| Formula | Symmetry | Method | E_f [eV atom⁻¹] |
|---|---|---|---|
| Mg3Be2Se4Te | R3m | PBEsol | -0.84 |